First-principles data

Q: What does r2SCAN meta-GGA give for a Zn atom (with a share of the trapped electrons; neighbours O at 1.92, 1.95 and 2.29 Å; nearest metal Zn at 2.43 Å; 2.55 Å from the defect) at interstitial H (charge -1; as a hydroxyl; nearest metals Zn at 2.4 Å, Zn at 2.4 Å, Zn at 2.5 Å, Zn at 2.6 Å and Zn at 2.6 Å) in amorphous indium zinc oxide with an atomic In:Zn ratio of 1:5 (remark: a learned potential made the glass; it may ionize in a larger cell; metals trap two of the electrons, and in HSE06 such forms are almost never as stable as charge +1; includes a lasting rearrangement of the glass)?
A: The defect-induced increase in the s-electron population of the atom's sphere is 0.10.

Task: estimate the r2SCAN meta-GGA result for an In atom (with a share of the trapped electrons; neighbours O at 2.08, 2.17, 2.29 and 2.38 Å; nearest metal Ga at 2.71 Å; 4.93 Å from the defect) at interstitial H (charge -1; as a hydroxyl; nearest metals Ga at 2.4 Å, Ga at 2.5 Å, In at 3.1 Å, Ga at 3.3 Å and Ga at 3.3 Å) in amorphous phase of In-Ga-Zn-O with 1:2:1 cation stoichiometry (remark: a learned potential made the glass; metals trap two of the electrons, and in HSE06 such forms are almost never as stable as charge +1; includes a lasting rearrangement of the glass).
Answer: defect-induced increase in the s-electron population of the atom's sphere 0.12